| Compound | Space group | System | Theory | Remark | Result |
|---|---|---|---|---|---|
| tetragonal ZrSiO4 (zirconium(IV) silicate) | I41/amd, tetragonal | yttrium-vacancy pair (YZr–VO), net charge -1 e | r2SCAN meta-GGA | such values missed their lab check | average initial-state O 1s core-level shift (CLS, binding-energy scale) from pristine bulk for 2 atoms in the shell 3.4 Å from the defect center, lower in value of the shell's 2 environments -0.44 eV; initial-state chemical shift of the oxygen 1s binding energy, referenced to the perfect lattice, for the atom with the higher value of 2 distinct kinds lying 3.4 Å from the centre of the defect -0.39 eV |
| pristine Al(111) | - | ordered monolayer of the phosphonic acid C12H11O3P (R-PO(OH)2 → RPO3H* + ½ H2, R = biphenyl-4-yl), 2-molecule cell, 4.84 molecules/nm² | rev-vdW-DF2 | - | number of adsorbate–surface bonds averaged over the molecules 2 per molecule; mean molecule–substrate oxygen–aluminum bond distance 1.97 Å |
| cubic yttrium(III) oxide | Ia-3, cubic | aluminum-vacancy pair (AlY–VO), charge +2, on the Y site with 6 O at 2.25 to 2.33 Å, atom: Y with 5 O at 2.15 to 2.30 Å, 2.4 Å from the defect | r2SCAN meta-GGA | - | Y Bader charge q (ground state) 2.17 e; change in Y Bader charge relative to the perfect crystal -0.03 e |
| fluorinated monoclinic HfO2(001), with 7.6 bridging F per nm², after adsorbing 7.6 HF per nm² | - | removal of one surface atom as HfF4(g), 1.05 nm² cell | r2SCAN+rVV10 | not checked against measurements; a rebuilt layer, which a real surface needn't reach; an upper bound; the starting surface has a lower form | removal energy at the easiest site found, with any ligands taken from the surface 4.92 eV |
| cubic boron nitride | - | oxygen-vacancy pair (ON–VB), charge -1, spin 1/2, about Cs symmetry, nucleus: N with 3 B at 1.51 to 1.52 Å, with the most spin | r2SCAN on HSE06 geometries | in a test radical the isotropic part was over 25% off the all-electron value | isotropic hyperfine parameter A_iso of ¹⁴N 63.6 MHz; axial part b of the ¹⁴N hyperfine interaction (A∥ = a_iso + 2b) 30.8 MHz |
| bare (0001)-oriented β-Si3N4 surface | - | surface N atom (bonded to 2 Si, and to Si of the adsorbate; 0.2 Å below the adsorbate-free surface's top heavy atom) beside reacted SiH2(NEt2)2 (split into C8H21N2Si (on N and Si) and H (on Si)), at a coverage of 0.67/nm² | HSE06 ΔSCF on r2SCAN+rVV10 geometries | its lab check passed, but had no case like this; the surface is metastable, as it has a lower form; other products may be lower | N 1s core ionization energy (relative to the vacuum level of the surface with no adsorbate, calibrated using one experimental peak) 403.36 eV; N 1s BE shift from the substrate signal 0.70 eV |
| aqueous-phase hydrolysis of the Zr-O linkage by H3O⁺ in the ZrF3-OZr(OH)3 cluster representing ZrO2 | - | microsolvated by 3 additional H2O, c(etchant) = 1 mol/L, bond hydrolysis | PBE0-D3(BJ)/SMD//B3LYP-D4 | this method missed its lab check; the metal has fewer neighbors than in many solids, so may react far more easily than its film; the metal may hold too few waters; ωB97M-V's barriers on metals are below measured ones; forms with a further bridge, which can be much lower, were left out | Gibbs energy of activation at 25 °C taken as the largest increase from the reactants or any preceding minimum 51.5 kJ mol⁻¹; log10 of the Eyring rate constant per bond (s⁻¹) at 25 °C and 1 M etchant 3.8 |
| first reaction intermediate in the scission of the Zr–O linkage of Zr(OH)3–OZr(OH)3 (modelling ZrO2) by HF assisted by H3O⁺ in water | - | 3 further explicit waters, etchant at 1 mol/L, its parts already together, a path on which the metal first binds the new group; at this point: with the bond whole and a new group other than water on the metal | B3LYP-D4/C-PCM | - | Zr–O distance to the leaving group 1.979 Å; new Zr–F bond length 2.004 Å; ∠(new bond, bond to LG) 103 ° |
| hydroxyl-covered (0001) face of alpha-Al2O3 with 15.3 bridged OH groups/nm² | - | band of the Al-O stretch of O bonded to two Al and Hf (mixed with the bend of CH bonded to two C; one mode per cell) at the reacting site after the step O-H* + Hf(MeCp)2Me(OMe) → O-Hf(MeCp)2(OMe)* + CH4, in-plane cell area of 1.4 nm² | rev-vdW-DF2 | such values missed their lab check in r2SCAN+rVV10; the product may have lower forms | harmonic vibrational wavenumber ν̃ 724 cm-1 |
| vapor-phase ligand metathesis of WOF4 with Al(C2H5)3 giving WO(C2H5)F3 and Al(C2H5)2F | - | - | ωB97M-V//ωB97X-D3(BJ) | not checked against measurements | singlet TS enthalpy at 298 K with respect to the isolated reactants (step 1 of 2) -37.4 kJ mol⁻¹ |
| wurtzite aluminium nitride | - | boron-yttrium pair (BAl–YAl), charge +1, spin 1/2, about Cs symmetry, nucleus: Al with 4 N at 1.87 to 1.89 Å, 4.61 Å from the atom with the most spin, mean of 2 alike | HSE06 hybrid DFT | - | ²⁷Al quadrupolar coupling constant -1.48 MHz; η_Q 0.45; site spin magnetisation (Voronoi-cell integration) 0.004 electrons; integrated p spin density inside the atomic PAW sphere 0.002 electrons; atomic d spin population ρ_d (PAW sphere) 0.001 electrons |
| amorphous In-Ga mixed oxide with a molar In-to-Ga ratio of 1:5 | - | Ga atom (neighbours O at 1.93, 1.97, 1.98 and 2.00 Å; H at 1.62 Å; nearest metal Ga at 2.99 Å; 1.62 Å from the defect) at an O vacancy with one H 3.2 Å away (charge -1; as H on metal; the missing O was bonded to 3 Ga; the metals nearest to the vacant site are Ga at 1.6 Å, In at 1.8 Å, Ga at 2.1 Å, Ga at 3.1 Å and Ga at 3.4 Å) | LAK on r2SCAN geometries | such values missed their lab check; a learned potential made the glass; metals trap two of the electrons, and in HSE06 such forms are almost never as stable as charge +1 | NQCC C_Q for Ga-71 -8.6 MHz; asymmetry parameter η of the electric field gradient tensor 0.36 |
| SiH2(NEt2)2 adsorbed on bare bixbyite In2O3(111) | - | associative (non-dissociative) adsorption at 0.56 nm⁻² | ωB97M-V//r2SCAN+rVV10 | not checked against measurements; at best metastable, as a reacted form is lower in r2SCAN+rVV10 | energy of adsorption, negative when adsorption is favorable -2.27 eV |
| pristine monoclinic ZrO2(-111) | - | C atom (bonded to 3 H and C; one of 2 alike) of intact adsorbed ZnEt2, at a coverage of 0.75/nm² | r2SCAN ΔSCF on r2SCAN+rVV10 geometries | not checked against measurements | C 1s XPS binding-energy shift relative to C bonded to 3 H and C in gaseous diethylzinc (DEZ) -0.68 eV; initial-state part of the C 1s shift (relative to C bonded to 3 H and C in gaseous ZnEt2) 0.72 eV; final-state (screening) component of the C 1s core-level shift relative to C bonded to 3 H and one C neighbour in gaseous diethylzinc -1.40 eV |
| H:Si(001)-2×1 | - | reaction GeH3SiH3(g) + H* → SiH3* + GeH4(g) (exchange with a surface group; the molecule's Si atom gives one of its own H atoms to the leaving group, and takes the surface's) at a surface Ge atom next to Si, in-plane supercell area of 2.36 nm² | transition-state theory on r2SCAN+rVV10 | not checked against measurements | log10 of the reaction rate per free site (s⁻¹) from the gas phase at 1 Torr and 400 °C -9.8; log10 of the reaction rate per free site (s⁻¹) from the gas phase at 1 Torr and 600 °C -6.9; log10 of the reaction rate per free site (s⁻¹) from the gas phase at 1 Torr and 800 °C -5.0; log10 of the reaction rate per free site (s⁻¹) from the gas phase at 1 Torr and 1000 °C -3.7; log10 of the rate constant (s⁻¹) for reaction from the adsorbed state at 400 °C -1.3; log10 of the rate constant (s⁻¹) for reaction from the adsorbed state at 600 °C 2.1 |
| amorphous indium gallium zinc oxide with an atomic ratio of In:Ga:Zn = 4:1:1 | - | O atom (bonded to 3 In; 3.09 Å from the defect) at an O vacancy with one H 2.9 Å away (charge -1; as H on metal; the missing O was bonded to 3 In and 1 Zn; the metals nearest to the vacant site are In at 1.9 Å, In at 2.1 Å, Zn at 2.2 Å, In at 2.2 Å and In at 3.6 Å) | LAK on r2SCAN geometries | such values missed their lab check; a learned potential made the glass; it may ionize in a larger cell; metals trap two of the electrons, and in HSE06 such forms are almost never as stable as charge +1 | ¹⁷O C_Q 4.51 MHz |
| the reaction H2* → 2 H* on Al/Co-terminated CoAl(110) precovered with 14.3 Al per nm² | - | 0.91 nm² cell | optB88-vdW//rev-vdW-DF2 | not checked against measurements; an adsorbed state may be short-lived | ΔE_rxn (species adsorbed separately) -0.89 eV |
| interstitial-type B defect near the boundary of a SiO2 layer on Si3N4 | - | 1.1 Å into the amorphous Si3N4 from interface 2, bonded to 1 N + 2 O at charge +3, bonded to 1 N + 1 O + 1 Si at charge -1 | HSE06 hybrid DFT | one site in one model; this method missed its lab check | Fermi contact coupling of 29Si at the atom carrying the most spin, charge state 0 -41.6 MHz |
| Ga2S2Se quintuple layer of α-In2Se3 type (S-Ga-Se-Ga-S from the top) | - | in a form that is polar, but stacked as AbBaC, on the polar form's lattice | DFT (PBEsol) | not checked against measurements | energy relative to the polar phase 2.63 meV per 5-atom cell |
| hydrogen interstitial near the interface between orthorhombic Hf0.5Zr0.5O2(100) and amorphous Al2O3 | - | 0.9 Å into the orthorhombic Hf0.5Zr0.5O2 from interface 2, bonded to 1 O at charge +1, bonded to 1 Al + 1 Hf + 1 Zr at charge -1 | HSE06 hybrid DFT | one site in one model; the H stays a proton, with its electrons on the stack's own atoms; this method missed its lab check | effective U for charge state 0 -2.52 eV |
| amorphous-phase As2Se3 | - | reaction Se-Se + HCl → Se-Cl + H-Se of one molecule with one Se-Se bond, at one 2.35 Å bond picked for a low transition state and for a low product, with the attacked Se bonded to 1 Se and 1 As, and the leaving Se to 1 Se and 1 As at an angle of 92° to the bond | PBE0-D3(BJ) on r2SCAN+rVV10 geometries | barely checked against measurements; a learned potential made the glass; probably about 0.2 eV too low, to judge by coupled cluster on molecules; the highest of 2 saddles | energy of the activated complex relative to the free gas and the bare glass 0.70 eV; reaction barrier measured from the molecule's most stable state beside the bond 0.67 eV |
| 1st TS of In-P scission in InP wet etching (etchant HF, water solvent, cluster model In(OH)2(H2O)-PH2) | - | 4 further explicit waters, etchant at 1 mol/L, a path on which the metal first binds the new group; at this point: H transfer | ωB97M-V/SMD//B3LYP-D4 | - | bond order (Wiberg) of the In–P linkage to the departing fragment 0.70; IAO atomic charge at the In centre 1.42 e; IAO charge on the leaving P -0.04 e |
| O vacancy near the a-Al2O3/SnO(001) interface | - | interface 2, depth 4.9 Å into a-Al2O3, 3 aluminum neighbors | HISS | one site in one model; one charge is only metastable; a lower structure may be missing; the same calculation in HSE06 missed its lab check | thermodynamic charge-state transition energy (+2/+1) from the valence band top of SnO 0.96 eV; thermodynamic charge-state transition energy (+2/0) from the valence band top of SnO 0.42 eV |
| rhombohedral lanthanum aluminum oxide | - | manganese hopping between interstitial positions, path: the lowest for long-range travel, charge +2 | r2SCAN meta-GGA | rough, as the host's stress is far from linear; a rival form or path lies close; the supercell may bias an open shell's anisotropy; not checked against measurements | minimum eigenvalue of ΔP_ij = P_ij(saddle) − ⟨P_ij(ground state)⟩, averaged over orientations, P being the elastic dipole tensor (positive for expansion) -7.7 eV; intermediate principal value of the saddle-point elastic dipole tensor relative to the orientation-averaged ground state (positive = expansive) -3.7 eV; ΔP_max, largest principal elastic dipole of the transition state after subtracting the orientation-averaged ground-state dipole (positive for dilatation of the crystal) 22.6 eV |
| zincblende gallium monoarsenide | - | nitrogen-vacancy pair (NAs–VGa), ground-state configuration in each charge state | DD-r2SCAN | the spin is unsure | algebraically smallest eigenvalue of P_ij, the elastic dipole tensor, in the -1 charge state with E_F at the valence-band edge (positive if the crystal expands) -19.2 eV; middle of the three eigenvalues of the elastic dipole P, charge state q = -1, Fermi level pinned at the VBM, P > 0 for expansion -19.2 eV; maximum eigenvalue of the elastic dipole tensor P_ij for q = -1 and E_F = E_VBM (positive = expansive) -3.9 eV |
| O vacancy with added F near the amorphous HfO2/amorphous SiO2 interface (model 2) | - | distance from interface 1 into the amorphous HfO2: 0.3 Å | r2SCAN meta-GGA | one site in one model; a lower structure may be missing; not checked against measurements | binding energy E_b referenced to an isolated F atom, positive for a bound state, for the Fermi level at the valence band maximum of amorphous HfO2 3.52 eV; binding energy of F relative to a free F atom (positive if bound), Fermi level at midgap of amorphous HfO2 5.74 eV |
| aqueous Al-O scission with the HF/H3O⁺ pair as the etchant (AlCl2(H2O)-OAl(OH)2(H2O) cluster for Al2O3) | - | 1 M pre-complexed etchant, +3 explicit H2O, new metal-ligand bond forms first | ωB97M-V/C-PCM//B3LYP-D4 | this method missed its lab check; the metal has fewer neighbors than in many solids, so may react far more easily than its film; the metal may hold too few waters; ωB97M-V's barriers on metals are below measured ones; forms with a further bridge, which can be much lower, were left out | Gibbs energy of activation at 25 °C taken as the largest increase from the reactants or any preceding minimum 49.3 kJ mol⁻¹; log10 of the Eyring rate constant per bond (s⁻¹) at 25 °C and 1 M preassociated etchant 4.2 |
| bare Cu(111) surface | - | reaction AlMe* → Al* + Me* (further dissociation; following AlMe3 → AlMe2* + Me* and then AlMe2* → AlMe* + Me*; the grafted Al is bonded to three Cu of the surface), A = 0.88 nm² per surface cell | RPBE//r2SCAN+rVV10 | not checked against measurements | reaction energy 1.82 eV; ΔE_r to the product at the lowest-energy site found 0.51 eV |
| bare h-La2O3(0001) | - | F atom (bonded to 3 La of the surface; F-surface La 2.51 to 2.62 Å; one of 2 alike) of reacted hexafluorobutadiene (split into 3 × F (on La) and C4F3 (on La and O)), at a coverage of 0.83/nm² | HSE06 ΔSCF on r2SCAN+rVV10 geometries | not checked against measurements; other products may be lower; a little less sure, as it converged slowly | core-level F 1s binding-energy shift (relative to F bonded to C in gaseous C4F6, a weighted mean over 6 such atoms) -6.23 eV |
| ordered Hf0.5Zr0.5O2 | Pc, monoclinic | scandium-vacancy pair (ScHf–VO), chemically ordered alloy, most stable configuration at every charge state | r2SCAN meta-GGA | the supercell may bias an open shell's anisotropy; not checked against measurements | rate of change of formation energy with (001) in-plane biaxial tensile strain at charge 0 35 meV/%; strain derivative of the defect formation energy under uniaxial tension along [100], charge state 0 22 meV/% |
| Rh(acac)(CO)2 adsorbed on Rh(111) precovered with 7.6 CO per nm² | - | 1.57 nm² cell, acac: acetylacetonate | r2SCAN+rVV10//rev-vdW-DF2 | the same calculation in rev-vdW-DF2 missed its lab check on clean surfaces; the slab's lower magnetic state isn't used | E_ad (negative = bound) -2.96 eV; ΔE_ads relative to the clean surface (positive = weaker adsorption) 0.98 eV |
| the reaction SiH3Cl* → SiH3* + Cl* on Ru/Si-terminated CsCl-type RuSi(110) precovered with 2.1 tmm per nm² | - | 0.97 nm² cell, tmm: trimethylenemethane | r2SCAN+rVV10//rev-vdW-DF2 | the same calculation in rev-vdW-DF2 missed its lab check on clean surfaces' barriers; it may split as it lands; the barrier may be too high, as the path starts above the reactants' lowest state; the path may rise further; only an estimate, as no saddle converged | energy barrier for the surface reaction from the adsorbed initial state 0.76 eV |